Relaxed structures from a DFT study of CHCF2 adsorbed on Rh(100)

They can include metastable forms and reference structures, such as a clean host or a free molecule. Learned potentials proposed many of the starting structures, and made any amorphous part.

A slab (C2F2HRh80), relaxed in rev-vdW-DF2 with the first 48 atoms held:
85
Lattice="10.7803 0 0 0 10.7803 0 0 0 25" pbc="T T F"
Rh 0 0 6
Rh 2.695 0 6
Rh 5.39 0 6
Rh 8.085 0 6
Rh 0 2.695 6
Rh 2.695 2.695 6
Rh 5.39 2.695 6
Rh 8.085 2.695 6
Rh 0 5.39 6
Rh 2.695 5.39 6
Rh 5.39 5.39 6
Rh 8.085 5.39 6
Rh 0 8.085 6
Rh 2.695 8.085 6
Rh 5.39 8.085 6
Rh 8.085 8.085 6
Rh 1.347 1.347 7.906
Rh 4.043 1.347 7.906
Rh 6.738 1.347 7.906
Rh 9.433 1.347 7.906
Rh 1.347 4.043 7.906
Rh 4.043 4.043 7.906
Rh 6.738 4.043 7.906
Rh 9.433 4.043 7.906
Rh 1.347 6.738 7.906
Rh 4.043 6.738 7.906
Rh 6.738 6.738 7.906
Rh 9.433 6.738 7.906
Rh 1.347 9.433 7.906
Rh 4.043 9.433 7.906
Rh 6.738 9.433 7.906
Rh 9.433 9.433 7.906
Rh 0 0 9.811
Rh 2.695 0 9.811
Rh 5.39 0 9.811
Rh 8.085 0 9.811
Rh 0 2.695 9.811
Rh 2.695 2.695 9.811
Rh 5.39 2.695 9.811
Rh 8.085 2.695 9.811
Rh 0 5.39 9.811
Rh 2.695 5.39 9.811
Rh 5.39 5.39 9.811
Rh 8.085 5.39 9.811
Rh 0 8.085 9.811
Rh 2.695 8.085 9.811
Rh 5.39 8.085 9.811
Rh 8.085 8.085 9.811
Rh 1.343 1.342 11.737
Rh 4.032 1.346 11.731
Rh 6.735 1.348 11.722
Rh 9.434 1.352 11.738
Rh 1.347 4.035 11.731
Rh 4.042 4.043 11.726
Rh 9.433 4.046 11.734
Rh 6.734 4.051 11.726
Rh 1.36 6.724 11.717
Rh 4.047 6.742 11.737
Rh 6.74 6.744 11.733
Rh 9.434 6.741 11.735
Rh 1.345 9.43 11.736
Rh 4.04 9.428 11.741
Rh 6.742 9.434 11.738
Rh 9.426 9.443 11.737
Rh 5.366 0.006 13.547
Rh 8.076 2.72 13.543
Rh 0.009 5.377 13.547
Rh 2.682 0.001 13.559
Rh 8.012 0.047 13.566
Rh 0.002 2.688 13.559
Rh 2.69 2.693 13.555
Rh 5.388 2.697 13.551
Rh 2.695 5.387 13.552
Rh 5.395 5.393 13.554
Rh 8.082 5.397 13.552
Rh 0.011 8.064 13.609
Rh 2.691 8.074 13.552
Rh 5.411 8.083 13.559
Rh 8.128 8.125 13.669
Rh 10.735 10.759 13.651
C 9.512 8.594 15.095
C 9.945 9.977 15.388
F 8.885 0.015 15.898
H 9.476 7.913 15.965
F 0.113 10.034 16.384

A slab (C2F2HRh80), relaxed in rev-vdW-DF2 with the first 48 atoms held:
85
Lattice="10.7803 0 0 0 10.7803 0 0 0 25" pbc="T T F"
Rh 0 0 6
Rh 2.695 0 6
Rh 5.39 0 6
Rh 8.085 0 6
Rh 0 2.695 6
Rh 2.695 2.695 6
Rh 5.39 2.695 6
Rh 8.085 2.695 6
Rh 0 5.39 6
Rh 2.695 5.39 6
Rh 5.39 5.39 6
Rh 8.085 5.39 6
Rh 0 8.085 6
Rh 2.695 8.085 6
Rh 5.39 8.085 6
Rh 8.085 8.085 6
Rh 1.347 1.347 7.906
Rh 4.043 1.347 7.906
Rh 6.738 1.347 7.906
Rh 9.433 1.347 7.906
Rh 1.347 4.043 7.906
Rh 4.043 4.043 7.906
Rh 6.738 4.043 7.906
Rh 9.433 4.043 7.906
Rh 1.347 6.738 7.906
Rh 4.043 6.738 7.906
Rh 6.738 6.738 7.906
Rh 9.433 6.738 7.906
Rh 1.347 9.433 7.906
Rh 4.043 9.433 7.906
Rh 6.738 9.433 7.906
Rh 9.433 9.433 7.906
Rh 0 0 9.811
Rh 2.695 0 9.811
Rh 5.39 0 9.811
Rh 8.085 0 9.811
Rh 0 2.695 9.811
Rh 2.695 2.695 9.811
Rh 5.39 2.695 9.811
Rh 8.085 2.695 9.811
Rh 0 5.39 9.811
Rh 2.695 5.39 9.811
Rh 5.39 5.39 9.811
Rh 8.085 5.39 9.811
Rh 0 8.085 9.811
Rh 2.695 8.085 9.811
Rh 5.39 8.085 9.811
Rh 8.085 8.085 9.811
Rh 1.347 1.343 11.726
Rh 4.044 1.343 11.732
Rh 6.737 1.339 11.729
Rh 9.432 1.347 11.724
Rh 1.346 4.043 11.725
Rh 4.043 4.041 11.729
Rh 6.739 4.047 11.728
Rh 9.433 4.044 11.726
Rh 1.351 6.743 11.732
Rh 4.046 6.734 11.748
Rh 6.737 6.742 11.734
Rh 9.434 6.744 11.738
Rh 1.348 9.43 11.731
Rh 6.731 9.421 11.737
Rh 9.433 9.427 11.735
Rh 4.039 9.431 11.753
Rh 2.671 0.008 13.55
Rh 5.39 2.7 13.548
Rh 2.673 5.359 13.54
Rh 5.411 5.369 13.55
Rh 5.413 0.028 13.553
Rh 8.095 0.002 13.552
Rh 10.775 0.002 13.551
Rh 0.001 2.694 13.552
Rh 2.696 2.687 13.551
Rh 8.084 2.694 13.552
Rh 8.094 5.386 13.553
Rh 10.773 5.389 13.552
Rh 0.016 8.089 13.559
Rh 8.089 8.085 13.559
Rh 2.679 8.069 13.655
Rh 5.442 8.104 13.73
C 3.945 7.585 15.135
H 3.921 6.582 15.596
C 4.886 8.499 15.692
F 4.557 9.798 15.988
F 5.73 8.087 16.666

A slab (C2F2HRh80), relaxed in rev-vdW-DF2 with the first 48 atoms held:
85
Lattice="10.7803 0 0 0 10.7803 0 0 0 25" pbc="T T F"
Rh 0 0 6
Rh 2.695 0 6
Rh 5.39 0 6
Rh 8.085 0 6
Rh 0 2.695 6
Rh 2.695 2.695 6
Rh 5.39 2.695 6
Rh 8.085 2.695 6
Rh 0 5.39 6
Rh 2.695 5.39 6
Rh 5.39 5.39 6
Rh 8.085 5.39 6
Rh 0 8.085 6
Rh 2.695 8.085 6
Rh 5.39 8.085 6
Rh 8.085 8.085 6
Rh 1.347 1.347 7.906
Rh 4.043 1.347 7.906
Rh 6.738 1.347 7.906
Rh 9.433 1.347 7.906
Rh 1.347 4.043 7.906
Rh 4.043 4.043 7.906
Rh 6.738 4.043 7.906
Rh 9.433 4.043 7.906
Rh 1.347 6.738 7.906
Rh 4.043 6.738 7.906
Rh 6.738 6.738 7.906
Rh 9.433 6.738 7.906
Rh 1.347 9.433 7.906
Rh 4.043 9.433 7.906
Rh 6.738 9.433 7.906
Rh 9.433 9.433 7.906
Rh 0 0 9.811
Rh 2.695 0 9.811
Rh 5.39 0 9.811
Rh 8.085 0 9.811
Rh 0 2.695 9.811
Rh 2.695 2.695 9.811
Rh 5.39 2.695 9.811
Rh 8.085 2.695 9.811
Rh 0 5.39 9.811
Rh 2.695 5.39 9.811
Rh 5.39 5.39 9.811
Rh 8.085 5.39 9.811
Rh 0 8.085 9.811
Rh 2.695 8.085 9.811
Rh 5.39 8.085 9.811
Rh 8.085 8.085 9.811
Rh 4.039 1.344 11.742
Rh 6.736 1.346 11.735
Rh 1.341 1.355 11.734
Rh 9.428 1.351 11.724
Rh 1.348 4.039 11.738
Rh 4.041 4.04 11.735
Rh 6.737 4.042 11.726
Rh 9.433 4.048 11.731
Rh 1.354 6.728 11.73
Rh 4.046 6.733 11.724
Rh 6.743 6.738 11.731
Rh 9.447 6.752 11.749
Rh 1.347 9.432 11.708
Rh 4.05 9.426 11.734
Rh 6.734 9.434 11.738
Rh 9.423 9.439 11.73
Rh 2.727 0.031 13.65
Rh 5.401 0.003 13.559
Rh 8.095 0.009 13.552
Rh 2.698 2.705 13.559
Rh 5.394 2.699 13.555
Rh 8.087 2.693 13.553
Rh 10.768 2.688 13.55
Rh 0.001 5.369 13.556
Rh 2.704 5.399 13.552
Rh 5.389 5.392 13.553
Rh 8.082 5.387 13.556
Rh 10.737 8.042 13.623
Rh 2.659 8.11 13.608
Rh 5.383 8.073 13.55
Rh 8.064 8.086 13.556
Rh 0.025 10.745 13.608
C 1.308 9.392 14.689
H 0.578 8.665 15.292
C 2.155 10.234 15.536
F 1.563 0.398 16.321
F 3.101 9.636 16.314
